[transition-state theory on optB88-vdW//r2SCAN+rVV10 (no better than guessing on published processes)] bare Cu(111) versus amorphous Al2O3 with 7.2 OH per nm², initial uptake of HfI4 with no inhibitor, precursor at 10 Pa (remark: r2SCAN+rVV10 missed its lab check on sticking probabilities; first steps on ideal surfaces, not a film's selectivity; one patch of a glass that a learned potential made; the slab has a lower form; this approach missed its lab check on selectivity; uptake on Al2O3 may be too high; uptake on Cu(111) may be too high): orders of magnitude by which uptake on Cu(111) is faster than on Al2O3 at 150 °C = 0.0, orders of magnitude by which uptake on Cu(111) is faster than on Al2O3 at 250 °C = 0.0, orders of magnitude by which uptake on Cu(111) is faster than on Al2O3 at 350 °C = -0.8